DFT results

According to HSE, a Cl-for-O substitution adjacent to a Ga-for-Al substitution in alpha-alumina (R-3c) (charge 0, spin 1/2, about C1 symmetry, nucleus: Cl with 3 Al at 2.13 to 2.23 Å and 1 Ga at 2.43 Å, part of the defect, 2.43 Å from the atom with the most spin) (remark: this charge is never the stable one; the sign means little, as η is near 1) has an eQV_zz/h for ³⁵Cl of 14.3 MHz and a quadrupole asymmetry parameter of 0.94.

At the HSE06 at r2SCAN's lattice level, Al on Y's site next to Hf on Y's site in cubic Y2O3 (Ia-3) (charge +1, C1 symmetry) (remark: the structure may be metastable in r2SCAN) shows an average distance between the defect Al atom and 3 neighboring O atoms of 1.831 Å.

According to HSE, Gd on Hf's site in HfSiO4 (I41/amd) (remark: a lower state may be missing; the host's gap may be too narrow; not checked against measurements; 4f levels left out) has a (−/+) CTL above the VBM of 0.35 eV and a (−/+) CTL below the CBM of 6.90 eV.

According to HSE, C on Si's site near the interface of SiO2 on 4H-SiC(11-20) (0.6 Å into the amorphous SiO2 from interface 2, at a site bonded to 1 C + 3 O, Fermi level at the VBM of 4H-SiC, against graphite and Si) (remark: one site in one model; not checked against measurements) has a defect formation energy E_f for q = +2 of 4.64 eV, a defect formation energy E_f for q = +1 of 5.21 eV and a defect formation energy E_f for q = 0 of 5.44 eV.

At the r2SCAN-D4//ωB97X-D3(BJ) level, gas-phase NCO⁺ formation via e⁻ + Sb(NCO)3 → Sb(NCO)2 + NCO⁺ + 2e⁻ (remark: not checked against measurements) shows a 0 K thermochemical threshold energy of 15.01 eV.

At the HSE level, Ni on Mg's site in MgO (Fm-3m) (in its lowest form at each charge) (remark: not checked against measurements) shows a (0/+) CTL above the VBM of 1.01 eV, a pressure coefficient of the (+1/0) transition level relative to the valence band maximum of 9 meV/GPa and a ∂(E_CBM − ε(+1/0))/∂P of 56 meV/GPa.

At the r2SCAN+rVV10 level, the etch step (*Si)2SiF2 + Br(g) → (*Si)SiBrF2 + *Si• (Br• breaking the Si-Si back bond; once the site has reacted with 1 F2) on Si(100)-(2×1):F with one F on each dimer atom (1.18 nm² cell) (remark: the path was followed in a higher electronic state) shows a Si-Br distance of the newly formed bond in the product of 2.18 Å.

According to r²SCAN, Ga vacancy point defect near the junction of GaN(0001) and Al0.25Ga0.75N lattice-coherent with it in the plane (1.0 Å into the Al0.25Ga0.75N from interface 2, the N face, (000-1), of GaN against Al0.25Ga0.75N, at a site bonded to 4 N) (remark: one site in one model; the defect moves or rebonds away from this site; a broken-symmetry spin state; the same calculation in HSE06 missed its lab check) has an effective correlation energy U_eff at charge state +1 of 0.35 eV.